At the r2SCAN+rVV10 level, rhombohedral Al<sub>4</sub>C<sub>3</sub>(0001) with a hexagonal Hf(0001) overlayer (remark: this method failed a lab check: work of separation) shows a work per unit area to separate the interface into two free surfaces of 3.15 J/m^2.
According to r2SCAN+rVV10, tetragonal Cu<sub>2</sub>ZnGeSe<sub>4</sub>(101) with a hexagonal Nb<sub>2</sub>AlC(0001) overlayer has a shortest nearest-neighbour distance across the interface of 2.51 Å and an interface dipole Δ of -0.0346 eV.
At the r2SCAN+rVV10 level, I4/mcm Ta2Ni(101) on I4/mcm Ta2Si(101) shows a work per unit area to separate the interface into two free surfaces of 6.52 J/m^2, a shortest nearest-neighbour distance across the interface of 2.38 Å and a contact potential difference Φ(Ta<sub>2</sub>Ni) − Φ(Ta<sub>2</sub>Si) of 0.352 eV.
At the HSE06 with r2SCAN's spin-orbit shift level, a PbO/ZrS<sub>2</sub> heterobilayer (remark: unreliable, as it has next to no gap) shows a calculated bandgap of ZrS<sub>2</sub> of 1.98 eV and a calculated bandgap of PbO of 3.56 eV.